First-principles data

r2SCAN-D4//ωB97X-D3(BJ) predicts that the gas-phase dissociative electron attachment e⁻ + HfCl(NMe2) → HfCl + NMe2⁻ (remark: not checked against measurements; the spin-orbit correction may lower a closed shell slightly too much) has a thermodynamic threshold energy at 0 K of 3.67 eV.

DFT-PBEsol gives CaHfO₃ crystallized in a perovskite lattice ((001) film at +2% biaxial strain, space group P21/m, pseudocubic axes a ≤ b) (remark: the same calculation in PBEsol on the r2SCAN+rVV10 structure missed its lab check) an ε_∞,aa of 4.47, a high-frequency relative permittivity ε_∞ in the b direction of 4.41 and a high-frequency dielectric constant along c of 4.43.

r2SCAN with HSE06 band edges gives a substitutional Sn impurity at the Ga site (SnGa) in indium gallium zinc oxide (R3m, No. 160) (in the growth that favours it most, with chemical potentials relative to the elements of 0 eV for Sn and -1.2 eV for Ga) (remark: not checked against measurements) a formation energy (charge +1, Fermi level at VBM) of -2.21 eV and a formation energy for E_F in the middle of the band gap of -0.70 eV.

r2SCAN ΔSCF on HSE06 geometries gives a C atom (bonded to 1 C at 1.37 Å and 2 Si at 1.79 to 1.80 Å; bonded to the added C; 3.3 Å into the 4H-SiC from the interface at the Si face (0001) of 4H-SiC) at interstitial C (charge 0; spin moment 2 μB; 4.2 Å into the 4H-SiC from the interface at the Si face (0001) of 4H-SiC) in a stack of SiO₂ on 4H-SiC(0001) and (000-1) (remark: atoms' shifts narrowly missed their lab check; one small model of the interface; the mean of any spin-split line) a C 1s chemical shift relative to the same atom in the absence of the defect of -0.38 eV.

PBEsol (partly with r2SCAN force constants) + T-matrix and Boltzmann transport gives Sn on C's site in 3C-SiC (F-43m) (neutral) (remark: the same calculation in r2SCAN missed its lab check; may not be converged in the phonon mesh) a k_L (300 K, defect conc. 1e17 cm⁻³) of 478 W m-1 K-1, a lattice thermal conductivity at 300 K for a defect concentration of 1 × 10¹⁸ cm⁻³ of 449 W m-1 K-1, a phonon contribution to the thermal conductivity at 300 K with 1 × 10¹⁹ defects per cm³ of 349 W m-1 K-1 and a phonon thermal conductivity at 300 K and a defect density of 1 × 10²⁰ cm⁻³ of 166 W m-1 K-1.

rev-vdW-DF2 predicts that CCHCHC adsorbed on Mo(321) (remark: this method missed its lab check) has an E_form using CH₄ gas and H₂ gas as references of 2.86 eV.

DFT-r2SCAN predicts that an unsupported (110) film with a thickness of 3.03 nm, made of copper (Fm3̄m, No. 225) (24 atomic layers, 300 K, current along [001]) (remark: not checked against measurements) has a Sharvin conductance per unit width with E_F shifted by -0.2 eV of 33.7 G₀/nm, a Sharvin conductance per unit width with E_F shifted by -0.1 eV of 34.8 G₀/nm, a Sharvin conductance per unit width with E_F shifted by +0.1 eV of 37.3 G₀/nm and a Sharvin conductance per unit width with E_F shifted by +0.2 eV of 38.3 G₀/nm.

DFT-r2SCAN gives Mn on Ga's site next to interstitial H in wurtzite GaN (P63mc) (charge 0, C3v symmetry, local vibrational mode: the 3rd highest of 3, mostly of atoms other than the defect's H, in a phonon gap) a fractional contribution to the kinetic energy of the mode from one nitrogen atom located 1.02 Å from the defect hydrogen of 0.68 and a mode kinetic energy fraction on the defect H of 0.04.

CCSD(T)//PBE0-D3(BJ) gives the gas-phase reaction ZnH(NMe2) → Zn + HNMe2 (remark: not checked against measurements) an enthalpy of activation, ΔH‡, at T = 298 K for one step of 228.8 kJ/mol.

transition-state theory on optB88-vdW//r2SCAN+rVV10 gives tetrakis(tert-butoxo)hafnium adsorbed on a full inhibitor layer of aniline (bound by aniline → C6H6N* + ½ H2; 1.9 per nm²) on pristine Ru(0001) (1.57 nm² cell, gas at 10 Pa) (remark: not checked against measurements; with estimated vibrations) a log10 θ_eq of the intact molecule at 250 °C, neglecting reactions of -3.3.

DFT-r2SCAN gives w-Al₀.₇₅Sc₀.₂₅N with 6.25% Si and 2.08% compensating vacancies on the cation sublattice ((0001) film at -1% biaxial strain, one quasi-random Al32Sc12Si3N48 cell) (remark: the same calculation in HSE06 missed its lab check) a calculated bandgap (counting any defect levels) of 3.19 eV.

DFT-PBEsol gives interstitial B at the Σ5 (310)[001] symmetric tilt grain boundary in CsCl-type NiAl (1.29 solute atoms per nm²) (remark: not checked against measurements) an E_seg at the most stable site vs. the same site type in bulk NiAl (negative if bound) of -3.53 eV.

DD-r2SCAN predicts that Na on Al's site in α-Al2O3 (R-3c) (in its lowest form at each charge) (remark: not checked against measurements) has an Ω_rel for q = -2 with E_F at the valence-band maximum of 9.5 Å3, a trace of the relaxation volume tensor for q = -2, E_F at the CBM of -6.6 Å3, a dΔE_f/dε for (001) in-plane biaxial strain (positive in tension), q = -2, ε_F = 0 at the VBM of -453 meV/% and a dE^f/dε under [100] uniaxial tension, charge state -2, E_F = E_V of -160 meV/%.

LAK + Boltzmann transport with a constant mean free path predicts that RuTiGe (Ima2, No. 46) (r2SCAN structure, axes c < a < b) (remark: the same calculation in r2SCAN missed its lab check; so anisotropic that a polycrystal's value can lie far from the mean) has an apparent carrier conc. n_Hall at 295 K (from magnitude of avg. R_H) of 2.42 ×10²² cm⁻³ and a μ_Hall/ℓ (T = 295 K, MFP ℓ in nm) of 0.584 cm²/(V s).

r2SCAN-D4//ωB97X-D3(BJ) gives the gas-phase dissociative ionization e⁻ + Ru(Me-amd)(CO) → Ru(Me-amd)⁺ + CO + 2 e⁻ (Me-amd: N,N'-dimethylacetamidinato) (remark: not checked against measurements) a thermodynamic threshold energy at 0 K of 8.65 eV.

optB86b-vdW predicts that a stack of α-In2Se3 (fourfold side down), α-In2Se3 (fourfold side down) and α-In2Se3 (fourfold side up) (bottom to top) in AbBcA CaAbC BaCcB stacking (sites lettered from the bottom, anions in capitals) (remark: not checked against measurements; rough, as the gap is nearly or fully closed) has a VBM energy with the top-side vacuum level set to zero of -5.190 eV and a conduction band edge E_c relative to the vacuum level on the upper side of -5.237 eV.

RPBE predicts that a substitutional B impurity at the Si site (BSi) in alpha-molybdenum disilicide (remark: not checked against measurements) has a relaxation volume of -6.0 Å3, a formation energy sensitivity to equibiaxial tensile strain in the (001) plane, ∂E_form/∂ε of 164 meV/% and a formation energy change per unit tensile strain under [100] uniaxial stress of 62 meV/%.

DFT-r2SCAN gives the H–O complex (Hᵢ–Oᵢ) in ordered Hf₀.₅Zr₀.₅O₂ (Pc, No. 7) (polar orthorhombic phase, Hf and Zr in alternate (001) planes, charge -1, on the O site with 2 Hf at 2.04 to 2.14 Å and 1 Zr at 2.17 Å, atom: O with 1 H at 0.98 Å, 1 Hf at 2.13 Å, 2 Zr at 2.24 to 2.34 Å and 5 O at 2.35 to 2.75 Å, part of the defect) a QTAIM atomic charge of O in the ground state of -1.32 e.

r2SCAN-D4//ωB97X-D3(BJ) predicts that the gas-phase ion-pair formation e⁻ + GaH3(NMe3) → GaH2(NMe3)⁺ + H⁻ + e⁻ (remark: not checked against measurements) has a thermodynamic threshold energy at 0 K of 8.21 eV.

ωB97M-V/SMD//B3LYP-D4 predicts that the breaking of the Si-O bond in a cluster model of SiO₂, SiF₃-OSi(OH)F₂, on reaction with H₃PO₄ in the aqueous phase (3 further explicit waters, etchant at 1 mol/L, associative path) (remark: this method missed its lab check; the change with temperature is unreliable) has an activation free energy at 80 °C (largest rise from the reactants or any earlier minimum) of 48.8 kJ/mol, a log10 of the Eyring rate constant per bond (s⁻¹) at 80 °C and 1 M etchant of 5.6, an activation free energy at 160 °C (largest rise from the reactants or any earlier minimum) of 67.9 kJ/mol and a log10 of the Eyring rate constant per bond (s⁻¹) at 160 °C and 1 M etchant of 4.8.

r2SCAN+rVV10 gives a shorted capacitor of tetragonal (P4mm) PbTiO3 (001) between Co-ended CoAl(001) electrodes (17 cation planes thick, ending in PbO, CsCl-type CoAl strained to fit the film, abrupt single-domain model) (remark: not checked against measurements; carriers spilled into the film in r2SCAN+rVV10, so barriers and fields reflect a pinned band edge, not the interface) a ratio of the out-of-plane polarization in the middle of the film to that of the bulk of 90 %.

PBEsol ΔSCF on r2SCAN+rVV10 geometries gives a surface Si atom (bonded to 3 O, and to C of the adsorbate; 1.0 Å below the adsorbate-free surface's top heavy atom) beside reacted CH2 (turned into CH3O (with OH from the slab, on Si)) on α-quartz SiO2(0001) with 9.7 geminal silanols per nm² (coverage 0.70 per nm²) (remark: its lab check passed, but had no case like this; other products may be lower) a BE(Si 2p3/2) relative to E_vac of the surface prior to adsorption (single-line experimental calibration) of 107.87 eV and a ΔE_B(Si 2p3/2) relative to the substrate line of -0.57 eV.

RPBE on rescaled r2SCAN geometries predicts that an unsupported (0001) film with a thickness of 0.43 nm, made of tantalum nitride (P6̄m2, No. 187) (3 atomic layers, both faces Ta-terminated, 300 K, current along [1-100]) (remark: not checked against measurements; functionals differ widely on its moments) has a conductance per unit width in the ballistic limit of 7.24 G₀/nm, a conductance per unit cross-section in the ballistic limit of 1.29 ×10¹⁵ S/m², a bulk-normalized ballistic conductance per area of 31.1, a conductivity normalised by its bulk value at the same constant τ of 25.9 and a ratio of majority-spin to total ballistic conductance of 33 %.

DFT (LDA) predicts that rock-salt MgO ((111) film clamped to the lattice of TiN, space group R-3m) (remark: not checked against measurements; functionals give different space groups) has a strain energy E_strain relative to the zero-stress cell of 0.4 meV per formula unit, an average biaxial stress (+ tensile, − compressive) of 1.2 GPa and an epitaxial strain (biaxial, positive if tensile) of 0.29 %.

r2SCAN+rVV10 gives an individual F atom on a suspended, defect-free single-layer h-BN membrane (where it lands) an ω_max of the guest (harmonic, fixed sheet) of 590 cm^-1, a guest harmonic frequency ω (mode 2 in descending order, sheet held rigid) of 267 cm^-1 and a fixed-sheet ν̃_harm of the 3rd highest guest mode of 185 cm^-1.

detailed balance with unit sticking on rev-vdW-DF2 gives the Rh(CH₂CHCH₂)₃ adsorbate on the Al/Rh-terminated RhAl(110) facet (remark: this method missed its lab check on binding energies) a log10 of the desorption rate constant in s⁻¹ at 200 °C of 9.3, a log10 of the desorption rate constant in s⁻¹ at 300 °C of 10.7 and a log10 of the desorption rate constant in s⁻¹ at 400 °C of 11.6.

scalar-relativistic PBE0 gives the lithium–tungsten neutral-atom pair in isolation (lowest electronic state found, relative to the separate atoms) (remark: not checked against measurements) a two-body interaction energy at 0.4 Å separation of 696.7 eV, a two-body interaction energy at 0.45 Å separation of 499.9 eV, a two-body interaction energy at 0.5 Å separation of 365.4 eV and a two-body interaction energy at 0.6 Å separation of 206.0 eV.

HSE06 on r2SCAN geometries gives an O atom (bonded to 2 In and 2 Ga; 3.96 Å from the defect) at interstitial H (charge -1; as a hydroxyl; nearest metals Ga at 2.4 Å, In at 2.5 Å, Ga at 2.8 Å, Ga at 2.9 Å and In at 3.0 Å) in amorphous In-Ga-Zn-O (In:Ga:Zn = 1:2:1) (remark: such values missed their lab check; a learned potential made the glass; it may ionize in a larger cell; metals trap two of the electrons, and in HSE06 such forms are almost never as stable as charge +1; includes a lasting rearrangement of the glass) a nuclear quadrupole coupling constant C_Q of ¹⁷O of 3.33 MHz.

ωB97M-V//r2SCAN+rVV10 predicts that the etch reaction CoCl2(s) + 2 THF(g) → CoCl2(THF)2(g) of bulk CoCl2 (R-3m) (remark: only r2SCAN+rVV10 has a lab check's verdict) has an overall energy of reaction per atom etched of 0.28 eV.

LAK on r2SCAN geometries predicts that a Zn atom (bonded to 4 O; 2.75 Å from the defect) at interstitial H (charge +1; as a hydroxyl; nearest metals Ga at 2.4 Å, Ga at 2.5 Å, Ga at 2.5 Å, Zn at 2.6 Å and Zn at 2.7 Å) in gallium zinc oxide (amorphous, 1 Ga per 1 Zn) (remark: such values missed their lab check; a learned potential made the glass) has a ⁶⁷Zn quadrupolar coupling constant C_Q of -11.0 MHz.

scalar-relativistic PBE0 gives an isolated pair of neutral Tc and Ir atoms (lowest electronic state found, spin-unrestricted) (remark: unlike r2SCAN's) a number of excess majority-spin electrons at a distance of 0.35 Å of 2 and a number of excess majority-spin electrons at a distance of 0.45 Å of 4.

ωB97M-V//ωB97X-D3(BJ) gives the gas-phase dissociation TaF5(NMe3)⁺ (in loosely held pieces) → TaF4(NMe3)⁺ + F (remark: not checked against measurements) a reaction energy for dissociation at 0 K of 3.48 eV.